Simulation summary

crystal & space group & case & method & quadrupole coupling eQVzz/h of ⁶⁹Ga [MHz] & net spin on the atom (in its Voronoi cell) [electrons] \\
\hline
wurtzite GaN & P63mc & Sc on Ga's site next to interstitial N, charge 0, spin 1/2, about C1 symmetry, nucleus: Ga with 4 N at 1.91 to 1.96 Å, 4.39 Å from the atom with the most spin & PBEsol on HSE06 geometries & 7.31 & 0.003 \\